Within r2SCAN, Cd5S4Se (space group R3m) (-0.5% biaxial strain in the (0001) plane) is found to have an electron effective mass of 0.14 m0.
Within PBEsol+DMFT, hexagonal Nb₆CuP₂ (space group P6̄2m, #189) is found to have a maximum PM-phase persistent d-shell moment of 0.138 μ_B, a maximum instantaneous local moment of a d shell of 1.740 μ_B and a quasi-particle mass in units of the bare band mass of 1.113.
V6WFe (space group Amm2) (+1% biaxial strain in the (001) plane, other dimensions held) was studied in HISS, where its electronic density of states near the Fermi level (within about 0.2 eV) equals 0.646 states/eV per atom, its E_strain equals 3.966 meV/atom and its direction-averaged in-plane stress σ_ip (positive for tension) equals 4.761 GPa.
Within evGW0@r²SCAN, monoclinic Ba₄Sr₃MgGe₄ (space group Pm, #6) is found to have a computed min. direct gap of 0.247 eV.